1. LaCuOTe (P4/nmm), element: Cu: a learned potential, harmonic, on a structure that the potential relaxed and DFT didn't frequency of the softest zone-centre optic mode with a machine-learning interatomic potential (negative when imaginary) 44 1/cm, MLIP highest zone-center phonon frequency without the non-analytical correction 428 1/cm, minimum phonon frequency over cell-doubling q-points with a machine-learned interatomic potential (negative values denote imaginary frequencies) 16 1/cm, most negative phonon frequency (MLIP, 0 if no imaginary modes) 0 1/cm, maximum phonon frequency (machine-learning potential) 512 1/cm, average phonon frequency from a machine-learning interatomic potential 179 1/cm
2. Ga₂CuAsS₂ (#119): HSE κ_L along a at room temperature (HSE06, BTE) 10.89 W/m-K, HSE06 phonon thermal conductivity in the b direction at room temperature from Boltzmann transport theory 10.89 W/m-K, HSE06 lattice thermal conductivity κ_lat in the c direction at room temperature from the phonon Boltzmann equation 7.15 W/m-K, cutoff MFP giving half of the total lattice thermal conductivity at room temperature by the BTE with the HSE06 hybrid functional 178.3 nm, Tr(κ_L)/3 of the isotope-pure crystal at room temperature from the phonon Boltzmann equation with HSE06 9.70 W/m-K, four-phonon scattering fraction for heat-carrying phonons at room temperature (BTE, HSE06) 13.4 %
3. Cr₄Cu₃Te₈ (#44): r²SCAN, for the best-conducting or the mean polarisation (remark: above a zero of ε1 at 0.45 eV that is too damped to count) energy ħω_pl of the lowest plasma resonance (highest-conductivity or mean polarisation) 16.74 eV
4. MoNbTa₂Te₈ (#6): vdW-DF3-opt2 magnetic moment per atom 0.00 μB/atom
5. Nd2Cu2Cd (Cmmm): GGA-PBEsol (remark: 4f moments left out) magnetic moment per atom 0.00 μB/atom
6. Ag2InAlTe4 (I-4): DD-r²SCANH with spin-orbit coupling calculated VBM–CBM gap 1.45 eV
7. GaTa₃C (#221): r²SCAN density 13.40 g cm⁻³, energy above the convex hull of competing phases 485 meV per atom, atomization energy per atom 6.94 eV/atom, D(E_F) 0.97 per eV per atom
8. HfZn₂O₄ (#91): B3LYP static ε_r 16.3
9. PbHfB₂O₆ (#148): r²SCAN density 6.80 g cm⁻³, energy above the convex hull of competing phases -4 meV per atom, atomization energy per atom 6.59 eV/atom
10. Ge₂SiAs₃ (#12): r²SCAN+rVV10 rigidity modulus 24 GPa, elastic modulus (E) 58 GPa
11. Ti4GaSn (P-6m2): GGA-PBEsol rigidity modulus 65 GPa, elastic modulus (E) 166 GPa
12. Li₂CaGeO₄ (lithium calcium germanate) (#121): r²SCAN+rVV10 density 3.70 g cm⁻³, energy above the convex hull of competing phases -23 meV per atom, atomization energy per atom 5.09 eV/atom